Simulation summary

crystal  case  theory  remark  result
p(2×2) asymmetric-dimer reconstruction of clean Si(100)  surface Si atom (bonded to 3 Si, and to In of the adsorbate; 0.2 Å below the adsorbate-free surface's top heavy atom; one of 2 alike) beside intact adsorbed InCl3, coverage 0.85 per nm²  r2SCAN ΔSCF on r2SCAN+rVV10 geometries  its lab check passed, but had no case like this; partly dissociated, with a bond stretched by over 18%; at best metastable, as a reacted form is lower  core-level Si 2p3/2 binding energy (from the vacuum level of the adsorbate-free surface, calibrated to one measured line) 104.14 eV; core-level Si 2p3/2 binding-energy shift (relative to the substrate's own line) -0.11 eV; initial-state part of the Si 2p3/2 shift (relative to the substrate's own line) 0.13 eV; final-state (screening) part of the Si 2p3/2 shift (relative to the substrate's own line) -0.24 eV
adsorbate-free (111) surface of CoSi2 with Si/Co/Si as its top three atomic layers  surface Si atom (bonded to 3 Co and 3 Si, and to Cl of the adsorbate; level with the adsorbate-free surface's top heavy atom) beside reacted SiHCl3 (split into Cl2Si (on Co and Si), H (on Si) and Cl (on Co and Si)), coverage 0.91 per nm²  r2SCAN ΔSCF on r2SCAN+rVV10 geometries  its lab check passed, but had no case like this; other products may be lower  core-level Si 2p3/2 binding energy (from the Fermi level, calibrated to one measured line) 99.65 eV; core-level Si 2p3/2 binding-energy shift (relative to the substrate's own line) 0.26 eV; initial-state part of the Si 2p3/2 shift (relative to the substrate's own line) 0.34 eV; final-state (screening) part of the Si 2p3/2 shift (relative to the substrate's own line) -0.08 eV
SiO2 (amorphous, 4.1 surface OH per nm²)  surface Si atom (bonded to 3 O, and to C of the adsorbate; 1.2 Å below the adsorbate-free surface's top heavy atom) beside reacted C2H2 (inserted into a surface Si-O bond), coverage 0.69 per nm²  HSE06 ΔSCF on r2SCAN+rVV10 geometries  its lab check passed, but had no case like this; one small patch, and a learned potential made the glass; the surface is metastable, as it has a lower form; other products may be lower  core-level Si 2p3/2 binding energy (from the vacuum level of the adsorbate-free surface, calibrated to one measured line) 108.38 eV; core-level Si 2p3/2 binding-energy shift (relative to the substrate's own line) -0.53 eV
bare NiSi(010), in the setting Pnma, whose b is the shortest axis  surface Si atom (bonded to 4 Ni and Si, and to B of the adsorbate; 0.1 Å above the adsorbate-free surface's top heavy atom) beside reacted BF3 (split into BF2 (on Si) and F (on Si)), coverage 0.89 per nm²  r2SCAN ΔSCF on r2SCAN+rVV10 geometries  its lab check passed, but had no case like this; the thin slab distorts; the surface is metastable, as it has a lower form; other products may be lower  core-level Si 2p3/2 binding energy (from the Fermi level, calibrated to one measured line) 98.94 eV; core-level Si 2p3/2 binding-energy shift (relative to the substrate's own line) -0.62 eV; initial-state part of the Si 2p3/2 shift (relative to the substrate's own line) -0.69 eV; final-state (screening) part of the Si 2p3/2 shift (relative to the substrate's own line) 0.07 eV